Computed values

According to HSE, CsLuCdTe$_3$ (space group Cmcm, #63) has a calculated band gap of 2.25 eV.
At the DD-r2SCANH with spin-orbit coupling level, rhombohedral caesium germanium iodide shows a calculated band gap of 1.18 eV. As measured, CsGeI3 (R3m) has a band gap of 1.63 eV.
At the r²SCAN level, rhombohedral lanthanum tungsten nitride shows a magnetic moment of 0.00 μB/atom.
According to r²SCAN, K2AgBi (space group Cmcm) has a theoretical density of 4.58 g/cm^3, a formation energy with respect to competing phases of -20 meV atom⁻¹ and an E$_{coh}$ of 2.14 eV per atom.
At the r2SCAN+U+rVV10 level, Mn$_2$O$_3$ (dimanganese trioxide) (space group Pbcn, #60) shows a magnetic moment of 0.00 μB/atom.
At the GGA-PBE level, Pb$_3$O$_2$(SeO$_3$) (space group Cmc2$_1$, #36) shows a ΔH$_f$ of -1.04 eV per atom.
According to r²SCAN, GdRhZn (space group Pnma, #62) has a cell volume per atom of 18.9 A^3/atom.
At the HSE level, BiTeI (bismuth telluride iodide) (space group P4$_2$/mmc, #131) shows a calculated direct band gap of 0.91 eV. In experiments on BiTeI (P-3m1), the band gap is 0.38 eV.